{"compound": "MnNiPdPt", "space_group": "No. 47", "method": "DFT (r2SCAN)", "field gradient Vzz (Mn) [×10²¹ V/m²]": 1.26, "field gradient's asymmetry (Mn)": 0.74, "quadrupole coupling size (Mn) [MHz]": 10.0, "highest NQR line (Mn) [MHz]": 2.77, "field gradient Vzz (Ni) [×10²¹ V/m²]": 2.48, "field gradient's asymmetry (Ni)": 0.92}